{"formula": "the reaction HCOOH* → HCOO* + H* on Ru(10-15)", "xc": "rev-vdW-DF2", "O-H distance in the transition state (breaking bond) [Å]": 1.39, "magnitude of the transition state's imaginary frequency (rigid slab) [cm-1]": 1088, "net Bader charge on the adsorbate in the transition state [e]": -0.40, "zero-point correction to the forward barrier [eV]": -0.21}
{"formula": "surface reaction CH3CH2OH(ads) + I(ads) → CH3CH2O(ads) + HI(ads) on Mo(110)", "xc": "rev-vdW-DF2", "O-H distance in the transition state (breaking bond) [Å]": 1.96, "H-I distance in the transition state (forming bond) [Å]": 1.72, "magnitude of the transition state's imaginary frequency (rigid slab) [cm-1]": 334, "net Bader charge on the adsorbate in the transition state [e]": -0.68, "zero-point correction to the forward barrier [eV]": -0.19}